WTiSSe3 [P3m1] by GFN1-xTB (tight binding) (remark: without LO-TO splitting) → highest-frequency Γ mode without LO–TO splitting 333 cm-1
TaWCo4 [P-6m2] by WC → average DOS within approximately ±0.4 eV of the Fermi level 1.456 states/eV per atom
rutile-type SiO2, under an applied pressure of 5 GPa by rigid-ion Morse (force field) → single-crystal elastic constant C44 142.6 GPa [experiment: SiO2 (stishovite (rutile structure), P42/mnm) at ambient pressure: C44 252 GPa (298 K)]
Y4Pd4AlBi [P4/m] by PW91 → lowest ω_opt(Γ) (< 0 if imaginary) 57.00 cm-1